Q: What does r2SCAN+U give for BiMnAlO₅ in Pbam, No. 55?
A: The magnetization M is 0.00 μB per atom.

Task: estimate the HSE result for RbSm2CuS4 in Cmcm (remark: 4f moments left out).
Answer: magnetization M 0.00 μB per atom

Task: estimate the GGA-PBEsol result for La₈Ge₅Te in I4̄, No. 82.
Answer: magnetization M 0.00 μB per atom

Q: What does r2SCAN+rVV10 give for PrNdTe in I4/mmm, No. 139 (remark: 4f moments left out)?
A: The magnetization M is 0.00 μB per atom.

Task: estimate the r2SCAN+rVV10 result for La₅Te₄I in R3̄m, No. 166.
Answer: magnetization M 0.00 μB per atom

Q: What does r²SCAN give for Pb₃O₂Se in Cmcm, No. 63?
A: The magnetization M is 0.00 μB per atom.

Task: estimate the r2SCAN+rVV10 result for ordered CdTe₀.₂₅S₀.₇₅ in R3m, No. 160.
Answer: magnetization M 0.00 μB per atom

Q: What does rev-vdW-DF2 give for 2H-TaS₂?
A: The magnetization M is 0.00 μB per atom.

Q: What does HSE give for indium β-alumina (InAl₁₁O₁₇)?
A: The magnetization M is 0.00 μB per atom.

Task: estimate the r²SCAN result for Y4PtZn in F-43m.
Answer: magnetization M 0.00 μB per atom

Q: What does r2SCAN+rVV10 give for Ba₂TeCl₂ in P3̄m1, No. 164?
A: The magnetization M is 0.00 μB per atom.

Task: estimate the optB86b-vdW result for AgBiTe2 in R-3m.
Answer: magnetization M 0.00 μB per atom

Task: estimate the r2SCAN+rVV10 result for Bi16O25 in I-42m.
Answer: magnetization M 0.05 μB per atom

Task: estimate the r²SCAN result for Ti₃Tc in Immm, No. 71.
Answer: magnetization M 0.00 μB per atom

Q: What does HSE give for perovskite PrScO₃ (remark: 4f moments left out)?
A: The magnetization M is 0.00 μB per atom.

Task: estimate the r2SCAN+rVV10 result for In₈BiAs₇ in F4̄3m, No. 216.
Answer: magnetization M 0.00 μB per atom